* Al substituting for Mo at the (103)[010] symmetric tilt grain boundary in C11b MoSi2, substituting on the most open Mo site, one solute atom per 0.99 nm²: r2SCAN meta-GGA (remark: not checked against measurements) segregation energy E_seg (zero: solute substituting in bulk MoSi2, negative: bound) -0.52 eV